formula & symmetry & functional & result \\
\hline
orthorhombic BaZnAs2 & Cmcm & r2SCAN+rVV10 & ε″ (interband, 0.5 eV) 22; ε″ (interband, 0.75 eV) 5.4; ε″ (interband, 1 eV) 3.2; ε″ (interband, 1.25 eV) 2.6; ε″ (interband, 1.5 eV) 2.1; ε″ (interband, 2 eV) 5.2 \\
Cu4AgZn2 & Immm & DFT-r2SCAN & ε″ (interband, 3 eV) 9.2; ε″ (interband, 5 eV) 5.1 \\
orthorhombic Pt8Au & Immm & DFT-r2SCAN & ε″ (interband, 0.5 eV) 120; ε″ (interband, 0.75 eV) 69; ε″ (interband, 1 eV) 49; ε″ (interband, 1.25 eV) 37; ε″ (interband, 1.5 eV) 29; ε″ (interband, 2 eV) 19 \\
orthorhombic Y2In5Ge & Pmmm & DFT-r2SCAN & ε″ (interband, 0.5 eV) 117; ε″ (interband, 0.75 eV) 62; ε″ (interband, 1 eV) 39; ε″ (interband, 1.25 eV) 36; ε″ (interband, 1.5 eV) 31; ε″ (interband, 2 eV) 26 \\
Au2AgAl & P4/mmm & DFT-r2SCAN & ε″ (interband, 3 eV) 4.9; ε″ (interband, 5 eV) 4.4 \\
orthorhombic ScPtAlSi & Cmc21 & DFT-r2SCAN & ε″ (interband, 0.5 eV) 19; ε″ (interband, 0.75 eV) 19; ε″ (interband, 1 eV) 20; ε″ (interband, 1.25 eV) 24; ε″ (interband, 1.5 eV) 27; ε″ (interband, 2 eV) 22 \\
tetragonal Ca2Pt4Ga3Bi & P-4m2 & DFT-r2SCAN & ε″ (interband, 0.5 eV) 61; ε″ (interband, 0.75 eV) 59; ε″ (interband, 1 eV) 44; ε″ (interband, 1.25 eV) 35; ε″ (interband, 1.5 eV) 33; ε″ (interband, 2 eV) 18 \\
orthorhombic SrAl2Si2 & Pnma & DFT-r2SCAN & ε″ (interband, 3 eV) 29; ε″ (interband, 5 eV) 7.5 \\